DFT results

perovskite YGaO3 (Pnma)
functional: PBEsol, at 300 K with vibrations
mean atomic volume at T = 300 K from the PBEsol functional with lattice vibrations: 11.06 Å³ per atom

NiMn2TiO6 (R3)
functional: r2SCAN+rVV10
formation enthalpy: -2.31 eV/atom

Fe5Co7Si8 (P2/m)
functional: r2SCAN
magnetization M: 0.75 μB/atom

CdS2O7 (Pa-3, #205), nonmagnetic calculation
functional: r2SCAN
D_calc: 3.02 g/cm3
cohesive energy: 4.02 eV/atom

Cd2PbO4 (Pbam, #55)
functional: r2SCAN
formation enthalpy: -1.18 eV/atom

AcB6 (Pm-3m), no spin
functional: PBE
V/N: 10.6 Å³ per atom

Be4CrV (F-43m, #216)
functional: r2SCAN
magnetization M: 0.12 μB/atom

CaZnSe2 (I-42d)
functional: HSEsol
formation enthalpy: -1.37 eV/atom

Heusler InAg2Sm
functional: r2SCAN
formation enthalpy: -0.42 eV/atom

Cd2B2O5 (P-1, #2)
functional: HSE06
calculated electronic band gap: 4.36 eV

NiCoO2 (P4/mmm)
functional: r2SCAN+U
D_calc: 6.60 g/cm3
E_hull (compound itself excluded from the hull): 9 meV/atom

CsC2N3 (P1, #1)
functional: PBEsol
magnetization M: 0.00 μB/atom

Fe2BaO4 (P6322, #182)
functional: r2SCAN+U
D_calc: 4.56 g/cm3
E_hull (compound itself excluded from the hull): 9 meV/atom
expt.: Fe2BaO4 (hexagonal, P63/mmc): density 4.78 g/cm³ (298 K, X-ray)

Na2TiSbO5F (Pc)
functional: r2SCAN
calculated electronic band gap: 2.70 eV

rock-salt CoO (Fm-3m), kelvin: 600
functional: PBEsol+DMFT on the frontier bands at 600 K, paramagnetic
E_g from paramagnetic frontier-band DMFT: 2.5 eV
long-time local moment m_z (frontier-band DMFT, PM phase): 3 μ_B

PrNi2Ge2 (P4/nmm)
functional: PBE
G: 50.8 GPa
Young's modulus: 133 GPa

LuIr2B2 (Fddd)
functional: a learned potential, harmonic, on a structure that the potential relaxed and DFT didn't
minimum optical mode frequency at Γ from a machine-learning force field (MLFF, imaginary modes negative): 72 cm^-1
maximum phonon frequency at Γ from a machine-learned interatomic potential (no NAC): 819 cm^-1
minimum phonon frequency over cell-doubling q-points with a machine-learned interatomic potential (negative values denote imaginary frequencies): 39 cm^-1
frequency of the most unstable phonon mode with a machine-learned interatomic potential (negative, or 0 if all modes are stable): 0 cm^-1
MLIP maximum phonon frequency: 819 cm^-1
mean phonon frequency ⟨ω⟩ (MLIP): 283 cm^-1

Th2CCl2 (P-3m1)
functional: r2SCAN+rVV10
V/N: 24.2 Å³ per atom

C15 Be2Ti
functional: PBEsol
V/N: 10.8 Å³ per atom

YPtAs (P63mc)
functional: PBE
V/N: 20.5 Å³ per atom

SnHgNi3S2 (R-3m, #166)
functional: r2SCAN
V/N: 16.2 Å³ per atom

NiLiRb2F6 (C2/m, #12)
functional: r2SCAN+U
calculated electronic band gap: 1.33 eV

Sc2MnAl3 (R-3m)
functional: r2SCAN
D_calc: 3.53 g/cm3
E_hull (compound itself excluded from the hull): -27 meV/atom
cohesive energy: 4.18 eV/atom
DOS at E_F: 0.58 per eV per atom

C5H8O4Se2 (P1)
functional: r2SCAN+D4
V/N: 11.0 Å³ per atom